Crystal & Symmetry & System & measured & Functional & Remark & Result \\
\hline
FeTaO2Se2 & P2/m & +0.75% uniaxial strain along [001] & - & PBEsol & - & volume 15.7 Å³ per atom \\
tetragonal HfSnO$_4$ & No. 115 & - & - & PBE & - & lowest optical phonon at the zone centre (negative if imaginary) 40.99 cm⁻¹; mean electronic relative permittivity 5.259; long-wavelength refractive index (mean over directions) 2.293 \\
tungsten(IV) sulfide & - & nanosheet, in-plane ε$_{xx}$ = ε$_{yy}$ = -0.8% & - & r2SCAN & - & lowest optical phonon at the zone centre (negative if imaginary) 297.0 cm⁻¹ \\
orthorhombic GdFePt & No. 74 & (001) in-plane biaxial strain of +1.2% & - & PET-OMat-S (machine-learned potential) & - & volume 18.0 Å³ per atom \\
cubic KMgNdHg & No. 216 & - & - & PET-OMat-S (machine-learned potential) & - & volume 31.2 Å³ per atom \\
MnZn2Te3 & Imm2 & - & - & PBE & not the ground state; doubtful & electron effective mass 1.04 electron masses \\
tetragonal lead(II) zirconate & No. 99 & - & PbZrO3 (Pbam): density = 8.3 g/cm³ & PBE & - & lattice constant a 4.163 Å; lattice constant c 4.326 Å; density 7.675 g/cm³; mean distance to the nearest neighbour 2.149 Å \\
tetragonal ScAlN$_2$ & No. 123 & +3% biaxial strain in (100), no Poisson relaxation & - & GW (G0W0@PBE) & - & calculated band gap 1.71 eV \\
MgLa6Al & P4/mmm & - & - & r²SCAN+D3(BJ)-ATM & - & formation energy -0.13 eV per atom \\
monoclinic SnGe & No. 12 & - & - & PBEsol & - & lattice constant a 6.130 Å; lattice constant b 5.589 Å; lattice constant c 6.012 Å; density 7.029 g/cm³; mean distance to the nearest neighbour 2.730 Å; β of the conventional cell 118.6 ° \\
hexagonal tungsten sulfide selenide & No. 187 & (0001) in-plane biaxial strain of -1.2% & - & PBE+D3(BJ) & - & electron effective mass 0.52 electron masses \\
rhombohedral Sn$_3$Si$_5$ & No. 160 & (0001) in-plane biaxial strain of +2.4% & - & LDA & - & volume 25.6 Å³ per atom \\
CoNiC2 & P4/mmm, No. 123 & constrained to the CoNiB2 lattice & - & AM05 & - & magnetic moment 0.22 μB per atom \\
GeSc2Se2Te2 & - & sheet & - & r2SCAN & doubtful & work function 4.73 eV \\
SbInSeTe2 & R3m & - & - & PBE+D3(BJ) & - & volume 29.0 Å³ per atom \\
Au & Fm-3m & - & shear modulus = 28 GPa (fcc, 293 K), Young's modulus = 80 GPa (fcc, 293 K), C11 = 186 GPa (single crystal, 298 K, adiabatic), C12 = 157 GPa (fcc, single crystal, 298 K) & r2SCAN & - & density of states within about 0.2 eV of the Fermi level 0.272 states/eV per atom; mean Fermi velocity 14.16 10⁵ m/s; shear modulus (Hill average) 18.34 GPa; Young's modulus (Hill average) 52.92 GPa; elastic constant C11 169.2 GPa; elastic constant C12 147.4 GPa \\